Simulation summary

According to HISS + one-dimensional multiphonon theory with HSE06 coupling, a vanadium atom occupying a La lattice site in hexagonal La<sub>2</sub>O<sub>3</sub> [P-3m1] (μ<sub>tot</sub>(q = +1) = 1 μB, μ<sub>tot</sub>(q = 0) = 2 μB) (remark: the host also self-traps holes; from an extrapolated curve; such values missed their lab check badly, and real capture can be far faster) has a hole trapping cross-section at 300 K, direct multiphonon mechanism, trap charge 0 before capture of 3.3e-20 cm². At the HSE06-D3(BJ)//r2SCAN+rVV10 level, the reaction CH3* + H* → CH4(g) (recombinative desorption) at two top atoms that face each other across a trough (In-CH3 and Sb-H) on InSb (110) surface, otherwise clean (cell cross-section 1.80 nm² parallel to the surface) (remark: r2SCAN+rVV10 missed its lab check on barriers) shows an energy barrier of 0.92 eV and a reverse activation barrier measured from the adsorbed final state of 2.17 eV. According to DD-PBE0 on HSE06 geometries, In on Zr's site in monoclinic ZrO2 [P21/c] (charge +1, spin 1, about C1 symmetry) (remark: a lower, rearranged state exists) has a total spin population on the In atoms of 0.00 electrons, a total spin population on the O atoms of 2.07 electrons and a total spin population on the Zr atoms of -0.07 electrons. At the r2SCAN+rVV10 level, a C atom (in CH3; bonded to 3 H, and to Al of the surface) of the adsorbed product of the step AlMe3 → AlMe2* + Me* on pristine Al(111) (adsorbed at a surface density of 0.91 × 10¹⁴ per cm²) (remark: the product may have lower forms) shows a d(C–H) of 1.09 Å, an adsorbate–surface C–Al bond length of 2.01 Å and a vertical position with respect to the top non-H surface atom prior to adsorption of 2.6 Å. At the HSE level, K<sub>Li</sub> in trigonal LiNbO<sub>3</sub> (remark: a less sure level; the carriers may be the host's own; a charge may not be stable; the host's gap is unsure) shows a (4+/0) transition level above the valence band of 1.34 eV and a (4+/0) transition level below the conduction band of 3.79 eV. At the GGA-PBEsol level, SrZrO<sub>3</sub> (perovskite, 8 f.u. cell, 1 Mg in place of Sr) (zero-stress geometry, space group Pm, pseudocubic axes labelled so that a ≤ b ≤ c) (remark: not checked against measurements; includes local shifts around the defects) shows a mean polar displacement Δ_Zr along a of 0.031 Å, a polar displacement parallel to b averaged over zirconium sites of 0.000 Å and a mean Zr polar displacement ⟨u<sub>c</sub>⟩ of 0.067 Å. At the PBEsol (partly with r2SCAN force constants) + T-matrix level, Fe<sub>Si</sub> in 4H-SiC (polytype 4H, Si h-site, defect charge +2, spin 2S = 2) (remark: not checked against measurements; the defect's scattering is probably a little low; a charged defect's resonance can depend on the cell's size; leaves out scattering by the defect's spin or reorientation; from a small supercell, whose images affect the defect strongly; sensitive to a small gap between the defect's levels) shows a lowest resonant phonon-scattering frequency, sharp or broad, from the scattering phase shifts of 6.8 THz. According to rev-vdW-DF2 with HSE06 band edges, Cr on Ce's site in ceria (CeO2) [Fm-3m] (with the pure elements as reservoirs) (remark: not checked against measurements) has an E<sub>form</sub> (E<sub>F</sub> at midgap) of 6.31 eV and a q minimizing the formation energy E<sub>f</sub>(q) at E<sub>F</sub> = E<sub>g</sub>/2 above the VBM of 2 e. According to LAK ΔSCF on r2SCAN geometries, a Ga atom (with a share of the trapped electrons; neighbours O at 1.85, 1.88 and 1.90 Å; nearest metal Ga at 2.45 Å; 1.61 Å from the defect) at an O vacancy (charge 0; the missing O was bonded to 2 Ga and 1 Zn; nearest metals Ga at 1.6 Å, Ga at 1.6 Å, Zn at 2.3 Å, Ga at 2.9 Å and Ga at 3.2 Å) in a-GaZnO (Ga:Zn = 5:1) (remark: not checked against measurements; a learned potential made the glass) has a ΔBE(Ga 2p) relative to the Ga mean in the defect-free film of -0.60 eV. According to RPBE on r2SCAN+rVV10 geometries, a shorted metal-ferroelectric-metal structure of Pca2_1 HfO<sub>2</sub>(001) with Ti-terminated TiN(111) as top and bottom electrodes (8 cation planes thick, rock-salt TiN strained to fit the film, abrupt single-domain model, polarization counted from cubic fluorite, with 1 O removed for each outermost cation at its top interface, polarized toward the top interface) (remark: not checked against measurements) has an out-of-plane electric field E<sub>film</sub> (negative if opposed to the polarization P) of -3.7 MV/cm. At the rev-vdW-DF2 level, the reaction CCHCHCHCC* → CCHCHCHC* + C* on Rh(100) (remark: this method missed its lab check) shows an activation energy from the adsorbed reactant of 1.10 eV. At the r2SCAN-D4//ωB97X-D3(BJ) level, the gas-phase ion-pair formation e⁻ + NbCl5(SMe2) → NbCl4(SMe2)⁺ + Cl⁻ + e⁻ (remark: not checked against measurements) shows a 0 K thermochemical threshold energy of 6.54 eV. At the optB88-vdW//rev-vdW-DF2 level, Cu(hfac)(vtms) adsorbed on Al-terminated θ-CuAl2(001) precovered with 13.7 H per nm² (1.83 nm² cell, hfac: hexafluoroacetylacetonate, vtms: vinyltrimethylsilane, SiC5H12) (remark: the same calculation in rev-vdW-DF2 missed its lab check on clean surfaces; the surface itself rearranges; the layer rearranges into a higher form than its reference, and a lower one may exist; it may split as it lands; may include a further rebuilding of the surface; it binds differently on the clean surface) shows a change in adsorbate binding energy from the clean surface (positive = weakened, negative = strengthened) of 0.54 eV. According to PBEsol on HSE06 geometries, the Al<sub>Si</sub>–Y<sub>Hf</sub> center in hafnon (HfSiO<sub>4</sub>) (charge -1, spin 1/2, about Cs symmetry, nucleus: Si with 4 O at 1.62 to 1.63 Å, 3.49 Å from the atom with the most spin, mean of 2 alike) (remark: the isotropic part lacks core polarization) has an isotropic hyperfine constant a(²⁹Si) of 1.87 MHz and a silicon-29 dipolar hyperfine coupling constant (A∥ − A<sub>iso</sub>)/2 of -0.20 MHz. According to r2SCAN on HSE06 geometries, the Ag<sub>Zn</sub>–Vac<sub>Zn</sub> center in wurtzite ZnO [P6<sub>3</sub>mc] (charge -2, spin 1/2, about Cs symmetry, nucleus: Ag with 4 O at 1.97 to 2.39 Å, part of the defect and with the most spin) (remark: transition-metal guests' couplings missed their lab check; the orbital term is left out, and may be large) has a ¹⁰⁷Ag isotropic hyperfine parameter A<sub>iso</sub> of -151 MHz and an anisotropic ¹⁰⁷Ag hyperfine constant b (A<sub>∥</sub> = a + 2b) of -26.8 MHz. According to HSE, a regular Ge-Ge bond with added O near the interface of nitrided GeO2 on Ge(001) (1.1 Å into the Ge from interface 2) (remark: one site in one model) has a net magnetic moment (spin only) in charge state +1 of 1 μB, a minimum bond length at the O atom (O–Ge bond), charge state +1 of 1.733 Å, an IAO partial charge on O (charge state +1) of -0.81 e and a largest atomic Hirshfeld spin population, on Ge, charge state +1 of 0.45 μB. According to r2SCAN-D4//ωB97X-D3(BJ), the gas-phase ion-pair formation e⁻ + BH(iPr)2 → B(iPr)2⁺ + H⁻ + e⁻ (remark: not checked against measurements) has a 0 K thermochemical threshold energy of 9.31 eV. At the HSE level, interstitial In near the interface of amorphous HfO2 on amorphous In3GaZn2O8 (0.7 Å into the amorphous In3GaZn2O8 from interface 1, bonded to 5 O at charge +3, bonded to 1 Hf + 3 O + 1 Zn at charge +1, Fermi level at the VBM of amorphous In3GaZn2O8, against tetragonal In) (remark: one site in one model; a hybrid's energy for a metal is a doubtful reference; not checked against measurements) shows an E<sub>form</sub>(q = +3) of -5.36 eV, an E<sub>form</sub>(q = +2) of -2.55 eV and an E<sub>form</sub>(q = +1) of -0.75 eV. According to DD-RSH-CAM, Ge on Bi's site in rhombohedral Bi2Te3 [R-3m] (remark: this method missed its lab check) has a highest stable charge q of 0.00 e and a lower end of the stable charge-state range of -1 e. At the r2SCAN+rVV10 level, N(ads) on bare Ag(111), atomic adsorption (adsorbate surface density 0.87 × 10¹⁸ m⁻²) shows a shortest bond from adsorbate N to surface Ag of 2.07 Å. At the PBE0-D3(BJ)/SMD//B3LYP-D4 level, H<sub>3</sub>O⁺-promoted acid hydrolysis of the Si-F bond of the halogen-etched Si model cluster Si(SiH<sub>3</sub>)<sub>3</sub>-F in water (1 M etchant, +2 explicit H2O, direct reaction, no adduct formed) (remark: this method missed its lab check; the change with temperature is unreliable; probably too high, as the hydronium must stay beside the bond) shows a log10(k<sub>Eyring</sub>/s⁻¹) per bond at 80 °C with 1 mol/L etchant of -0.5 and a log10(k<sub>Eyring</sub>/s⁻¹) per bond at 160 °C with 1 mol/L etchant of 0.4. At the optB88-vdW//rev-vdW-DF2 level, Ir(hfac)(CO)2 adsorbed on Ir(211) precovered with 5.5 H per nm² (1.82 nm² cell, hfac: hexafluoroacetylacetonate) (remark: the same calculation in rev-vdW-DF2 missed its lab check on clean surfaces; an adsorbed state may be short-lived) shows a change in adsorbate binding energy from the clean surface (positive = weakened, negative = strengthened) of 1.33 eV. At the LAK on r2SCAN geometries level, an O atom (neighbours Zn at 1.92 Å (which has 4 O), Zn at 2.07 Å (4 O), In at 2.11 Å (5 O), In at 2.43 Å (5 O); 2.37 Å from the defect) at interstitial H (charge -1; as H on metal; nearest metals In at 1.8 Å, In at 1.9 Å, Zn at 2.9 Å, Zn at 3.0 Å and Zn at 3.2 Å) in a-InZnO (In:Zn = 1:1) (remark: such values missed their lab check; a learned potential made the glass; usually not the lowest form at this charge) shows a ¹⁷O quadrupolar coupling constant C_Q of 4.83 MHz and a η<sub>Q</sub> of 0.69. At the optB88-vdW//rev-vdW-DF2 level, the reaction Al(EtCp)I* → Al(EtCp)* + I* on Al-terminated Ni2Al3(10-11) (remark: the same calculation in rev-vdW-DF2 missed its lab check) shows an activation energy from the adsorbed reactant of 0.07 eV. At the r2SCAN+rVV10 level, InP (110) surface, bare before adsorption, with 2.7 × 10¹⁴ Br atoms/cm² adsorbed (simulation cell with a 1.47 nm² cross-section parallel to the surface) (remark: a rebuilt layer, which a real surface needn't reach) shows an avg. Bader partial charge, added Br on 2 In of -0.55 e and a mean length of the Br-In bonds formed by added Br with In coordination number 2 of 2.696 Å. According to HSE, the As<sub>Ga</sub>–H<sub>i</sub> center in zinc-blende GaAs [F-43m] (charge 0, spin 1/2, about C3v symmetry, nucleus: As with 3 Ga at 2.45 to 2.46 Å and 1 As at 2.52 Å, with the most spin, mean of 3 alike) (remark: this charge is never the stable one; the isotropic part lacks core polarization; in a test radical the isotropic part was over 25% off the all-electron value) has a smallest-magnitude principal value of the ⁷⁵As hyperfine tensor of 70.8 MHz, an arsenic-75 hyperfine tensor eigenvalue with the middle absolute value of 71.9 MHz and a ⁷⁵As hyperfine principal component A<sub>zz</sub> (largest in magnitude) of 265 MHz. At the RPBE//r2SCAN+rVV10 level, the etch step (*O)SiF3 + H2O(g) → *OH + SiF3(OH)(g) (H2O breaking the last Si-O back bond; once the site has reacted with 2 HF; the site also has a dative bond to *NH2) on amorphous Si2N2O with 1.7 NH2, 3.4 OH and 3.4 NH per nm² (at the Si that starts bonded to F at 1.64, F at 1.64, F at 1.67, N at 1.74 and O at 1.77 Å, whose 1.77 Å bond breaks, 1.18 nm² cell) (remark: r2SCAN+rVV10 missed its lab check on barriers; a higher saddle may lie on the way; its edge-sharing tetrahedra may be unusually reactive; one patch of a glass that a learned potential made; one site of one small amorphous model; other bonds change too; the reference surface relaxed to a lower form; the surface is metastable, as it has a lower form) shows an activation barrier relative to the adsorbed reactants of 1.93 eV, a TS energy relative to isolated reactants of 1.64 eV and a reverse activation energy from an intermediate of 2.62 eV. According to RPBE//rev-vdW-DF2, the reaction MoO2(acac)2* → MoO2(acac)* + acac* on Mo(321) (acac: acetylacetonate) (remark: the barrier may be far too high, as the path may not begin at the reactant's lowest pose; no saddle, as the path falls straight to the products; the top lies below the separated reactants or products) has an energy of the highest point on the proposed path relative to the adsorbed reactant of -0.06 eV and a highest energy on the proposed pathway, relative to the vapor-phase reactant of -3.60 eV. According to r2SCAN ΔSCF on r2SCAN+rVV10 geometries, a surface Si atom (bonded to 3 Co and 3 Si, and to Cl of the adsorbate; level with the adsorbate-free surface's top heavy atom; one of 3 alike) beside reacted WCl6 (split into Cl5W (on Co and Si) and Cl (on Si)) on bare CoSi2(111), ending in a Si-Co-Si trilayer (coverage 0.91 per nm²) (remark: its lab check passed, but had no case like this; other products may be lower) has an E<sub>B</sub>(Si 2p3/2) (E<sub>F</sub> = 0, calibrated to one experimental line) of 99.72 eV, a Si 2p3/2 core-level shift with respect to the substrate line of 0.33 eV, a Si 2p3/2 XPS shift due to initial-state effects, measured from the substrate's own peak of 0.33 eV and a final-state (screening) contribution to the Si 2p3/2 binding energy shift from the substrate line of 0.00 eV. At the r²SCAN level, a free-standing 1.2 nm thick (10-10) film of NbSi2 [P6222] (17 atomic layers, both faces Si-terminated and cut 0.66 Å above the next Si layer) shows a relaxed d_1,2 (top layer = 1) of 0.517 Å, a relaxed d_2,3 (top layer = 1) of 0.599 Å and a relaxed d_3,4 (top layer = 1) of 0.713 Å. At the harmonic transition-state theory on RPBE//rev-vdW-DF2 level, the reaction Sc(acac)3* → Sc(acac)2* + acac* on Al/Sc-terminated Al3Sc(111) precovered with 4.9 CH3 per nm² (2.03 nm² cell, acac: acetylacetonate) (remark: DFT didn't follow the whole path; may be too fast, as any rise to the separated fragments isn't counted) shows a log10 γ (reaction probability per gas-phase collision with the surface, no blocking by the layer, 300 °C) of -42.0. At the transition-state theory on rev-vdW-DF2//r2SCAN+rVV10 level, the ligand transfer F* + AlCl(CH3)2 → Cl* + AlF(CH3)2, which hands Cl to the added Zr atom (originally bonded to 6 F; already with 2 Cl in place of as many F) on β-ZrF4(100) with one added ZrF4 unit (1.54 nm² cell) (remark: r2SCAN+rVV10 missed its lab check on barriers; a higher saddle may lie on the way; a lower path may exist; the barrier may be largely the molecule's release from another site; the products lie above the transition state) shows a log10 of the rate in s⁻¹ at which a free site reacts over the barrier with the gas at 1 Torr, 250 °C of 2.2, a log10 of the rate in s⁻¹ at which a free site reacts over the barrier with the gas at 1 Torr, 350 °C of 1.8, a log10 of the rate constant (s⁻¹) from the adsorbed state at 150 °C of 0.0, a log10 of the rate constant (s⁻¹) from the adsorbed state at 250 °C of 2.4 and a log10 of the rate constant (s⁻¹) from the adsorbed state at 350 °C of 4.0.